## Mg8YAg4 (space group C2/m), Zn substituting for Mg (12-fold site), 1 in 16
rev-vdW-DF2 results
density of states within about 0.4 eV of the Fermi energy: 0.473 states/eV per atom

## Cd<sub>2</sub>HgZn<sub>5</sub>S<sub>8</sub> (space group Cm, No. 8), P atom occupying a S lattice site (site 8 of 8), dopant: P, 12.5%
HSE06 results
computed largest spacing between adjacent energy levels near the Fermi level: 1.104 eV
computed HOMO-LUMO gap: 0.000 eV

## Ru<sub>6</sub>Cu<sub>2</sub>IrCo<sub>6</sub> (space group Cm, No. 8)
PBEsol results
remark: not the ground state
ΔE<sub>f</sub>: 0.21 eV per atom

## scandium sesquitelluride (Sc<sub>2</sub>Te<sub>3</sub>) (space group C2/c, No. 15), (010) slab, slab thickness = 6.1 Å
HSE06 results
mean nearest-neighbour (NN) spacing: 2.777 Å
geometric slab thickness excluding atomic radii: 4.198 Å
separation of the closest pair of atoms: 2.709 Å